ZnCdS2 [#115]
functional: r2SCAN
electron effective mass: 0.17 electron masses

InAl2P2As [I-4m2]
functional: revTPSS
remark: doubtful
electron effective mass: 0.32 electron masses